DFT results

SOGGA predicts that Al substituting for Zn (5-fold site) in monoclinic CaPdZn<sub>2</sub>Ge (C2) (1 out of 10) has a N(E) within ~0.4 eV of E<sub>F</sub> of 0.466 states/eV per atom.
PBEsol predicts that a neutral vacant Pt site (8-fold site) in triclinic Mg<sub>5</sub>Pt<sub>3</sub> (P-1) (periodic cell with 32 atoms) has a N(E) within ~0.4 eV of E<sub>F</sub> of 0.349 states/eV per atom.
r2SCAN predicts that a neutral vacant Sn site (4-fold site) in rhombohedral Pd<sub>2</sub>Sn<sub>4</sub>Sb (R-3m) (periodic cell with 28 atoms) has a mean outward NN displacement Δr around the defect of 0.190 Å and a largest displacement magnitude among host-lattice atoms of 0.370 Å.
HSE06 predicts that Sb substituting for Si in NiSiP2 (P3m1) (1 in 9) has a N(E) within ~0.4 eV of E<sub>F</sub> of 0.241 states/eV per atom.
PBEsol predicts that Ge substituting for Ga (next to 2 Ca, 8 Ga and 2 Ir) in orthorhombic CaIrGa<sub>4</sub> (Pmma) (1 out of 16) has a N(E) within ~0.4 eV of E<sub>F</sub> of 0.206 states/eV per atom.
HSE06 predicts that a (10-10)-oriented hexagonal Sc<sub>6</sub>RuP<sub>2</sub> surface (P-62m) (12.4 Å thick) has a workfunction of 2.78 eV.
PBEsol predicts that S substituting for O in tetragonal Ba<sub>2</sub>Y<sub>2</sub>Ge<sub>2</sub>O (I4/mmm) (1 out of 5) has a substitution energy E<sub>sub</sub> of 2.86 eV.
r2SCAN gives a (001)-oriented tetragonal Ca<sub>4</sub>Ir surface (I4<sub>1</sub>/amd) (6.1 Å thick) a N(E) within ~0.4 eV of E<sub>F</sub> of 0.652 states/eV per atom.
PBEsol predicts that Hg substituting for Al in beta1-Cu<sub>3</sub>Al (1 out of 8) has a substitution energy E<sub>sub</sub> of 1.27 eV.
OFR2 predicts that Pd substituting for Cu in tetragonal CuAuSn (I4/mmm) (1 out of 10) (remark: doubtful: it includes the strain energy of another functional's geometry) has a substitution energy E<sub>sub</sub> of -0.65 eV.
PBEsol+DMFT predicts that a (100)-oriented tetragonal NiSe surface (P4<sub>2</sub>/mnm) (9.6 Å thick) has a highest long-lived on-site d-electron moment in the paramagnetic (PM) phase of 0.204 μ_B, a largest instantaneous d-shell magnetic moment of 1.101 μ_B and a quasiparticle mass enhancement of 1.442.
PBEsol gives trigonal Fe<sub>2</sub>Co<sub>3</sub>Ge (P-3m1) a compression modulus of 212 GPa.
LDA gives I substituting for Te (site 2 of 2) in rhombohedral La<sub>8</sub>Bi<sub>3</sub>Te<sub>4</sub>Se (R-3m) (1 out of 8) a N(E) within ~0.4 eV of E<sub>F</sub> of 0.510 states/eV per atom.
r2SCAN predicts that a (100)-oriented monoclinic CuSnBiTe<sub>3</sub> surface (P2<sub>1</sub>/m) (9.0 Å thick) has a calculated E<sub>gap</sub> of 0.00 eV.
PBEsol gives rhombohedral Ni<sub>3</sub>Al<sub>3</sub>Ga (R-3m) an average volume per atom of 13.1 A^3/atom.
LDA gives Zn substituting for In (next to 1 P and 3 S) in monoclinic In<sub>5</sub>P<sub>3</sub>S<sub>3</sub> (Pm) (1 out of 15) a total spin magnetic moment of the cell of 1 μ_B and a maximum atom-resolved spin moment of 0.522 μ_B.